First-principles data

When InCuNiSn in F-43m, #216 is calculated with PET-OMat-S (machine-learned potential), the formation energy from the elements is 0.32 eV atom⁻¹.